Calculated properties

- a-HfO$_2$ with F coverage of 6.7 nm⁻², F atom (bonded to C; one of 2 alike) of intact adsorbed CHF3, θ = 0.84 nm⁻²: HSE06 ΔSCF on r2SCAN+rVV10 geometries (remark: its lab check passed, but had no case like this; one small patch, and a learned potential made the glass; the surface is metastable, as it has a lower form) F 1s core-level binding energy (CLBE, from the surface's pre-adsorption vacuum level, aligned to one measured peak) 694.52 eV
- bilayer of a-Al$_2$O$_3$ on top of a-InGaZnO$_4$, added F atom (bonded to 1 Al at 1.74 Å and 1 Ga at 1.93 Å with an angle of 112°; 1.0 Å into the amorphous Al2O3 from the interface) at an O vacancy with added 2 F (charge 0; 2.4 Å into the amorphous Al2O3 from the interface) in a stack: PBEsol ΔSCF on HSE06 geometries (remark: atoms' shifts narrowly missed their lab check; one small model of the interface) core-level F 1s binding energy (on a scale that puts the mean O 1s line of the amorphous Al2O3 at 531 eV, calibrated to one measured line of each element) 686.53 eV
- adsorbate-free Cu(100), F atom (in FN; bonded to N) of reacted NF3 (split into FN (on Cu) and 2 × F (on Cu)), θ = 0.99 nm⁻²: r2SCAN ΔSCF on r2SCAN+rVV10 geometries (remark: its lab check passed, but had no case like this; other products may be lower) binding energy of the F 1s photoemission line (zero at the Fermi level, calibrated using one measured line) 683.62 eV
- hydroxylated monoclinic ZrO$_2$ ($\bar{1}$11) facet with 4.5 μ-OH groups per nm², F atom (bonded to C; one of 7 alike) of intact adsorbed octafluorocyclobutane, θ = 0.75 nm⁻²: HSE06 ΔSCF on r2SCAN+rVV10 geometries (remark: its lab check passed, but had no case like this) F 1s core-level binding energy (CLBE, from the surface's pre-adsorption vacuum level, aligned to one measured peak) 694.24 eV
- bare Ge(100), with buckled dimers (p(2×2)), F atom (bonded to C; F-C 1.37 Å; one of 4 alike) of intact adsorbed hexafluorobutadiene, coverage 0.78 per nm²: r2SCAN ΔSCF on r2SCAN+rVV10 geometries (remark: its lab check passed, but had no case like this) F 1s core-level binding energy (CLBE, from the surface's pre-adsorption vacuum level, aligned to one measured peak) 691.14 eV
- bare β-Si3N4(0001), F atom (bonded to C, and to Si of the surface) of intact adsorbed hexafluorobutadiene, coverage 0.67 per nm²: HSE06 ΔSCF on r2SCAN+rVV10 geometries (remark: its lab check passed, but had no case like this; the surface is metastable, as it has a lower form; at best metastable, as a reacted form is lower; less sure, as electrons probably drifted into a level that the hole pulls down) F 1s core-level binding energy (CLBE, from the surface's pre-adsorption vacuum level, aligned to one measured peak) 695.44 eV
- bare W(110), F atom (bonded to 2 W of the surface; one of 2 alike) of the adsorbed product of the step WF5* → WF4* + F* (earlier: WF6 dissociates at its bond to F), coverage 0.88 per nm²: RPBE ΔSCF on r2SCAN+rVV10 geometries (remark: its lab check passed, but had no case like this; the product may have lower forms) binding energy of the F 1s photoemission line (zero at the Fermi level, calibrated using one measured line) 684.47 eV
- OH-terminated anatase TiO$_2$(001) (4.7 terminal OH nm⁻²), F atom (bonded to Mo; F-Mo 1.83 Å; one of 2 alike) of intact adsorbed MoF6, θ = 0.78 nm⁻²: PBEsol ΔSCF on r2SCAN+rVV10 geometries (remark: its lab check passed, but had no case like this; the real surface's full reconstruction is left out; at best metastable, as a reacted form is lower) F 1s core-level binding energy (CLBE, from the surface's pre-adsorption vacuum level, aligned to one measured peak) 690.93 eV
- bare β-Ga2O3(010), F atom (bonded to 2 Ga of the surface) of reacted SiF4 (split into F3Si (on Ga and O) and F (on Ga)), coverage 0.73 per nm²: HSE06 ΔSCF on r2SCAN+rVV10 geometries (remark: its lab check passed, but had no case like this; the surface is metastable, as it has a lower form; other products may be lower) F 1s core-level binding energy (CLBE, from the surface's pre-adsorption vacuum level, aligned to one measured peak) 691.38 eV
- clean Y$_2$O$_3$(111) (bixbyite, space group Ia-3), F atom (in F5Mo; bonded to Mo, and to Y of the surface) of reacted MoF6 (split into F5Mo (on O and Y) and F (on Y)), θ = 0.52 nm⁻²: PBEsol ΔSCF on r2SCAN+rVV10 geometries (remark: its lab check passed, but had no case like this; other products may be lower; less sure, as electrons probably drifted into a level that the hole pulls down) F 1s core-level binding energy (CLBE, from the surface's pre-adsorption vacuum level, aligned to one measured peak) 690.27 eV
- (2×2)-O_hcp/Ru(0001) at θ_O = 0.25, F atom (bonded to C; one of 3 alike) of intact adsorbed CF3, θ = 0.99 nm⁻²: RPBE ΔSCF on r2SCAN+rVV10 geometries (remark: its lab check passed, but had no case like this) binding energy of the F 1s photoemission line (zero at the Fermi level, calibrated using one measured line) 685.55 eV
- GaN(0001), with OH on three in four of the top Ga atoms and H2O on the rest, F atom (in C5HF6O2, which has no bond to the surface; bonded to C; one of 6 alike) of reacted hexafluoroacetylacetone (enol) (split into C5HF6O2 (with no bond to the surface) and H (on O)), coverage 0.95 per nm²: r2SCAN ΔSCF on r2SCAN+rVV10 geometries (remark: its lab check passed, but had no case like this; the slab has an unscreened polarization field; the surface is metastable, as it has a lower form; the slab's own field lowers the top's lines by roughly 0.2 eV against the substrate's; other products may be lower) F 1s core-level binding energy (CLBE, from the surface's pre-adsorption vacuum level, aligned to one measured peak) 692.90 eV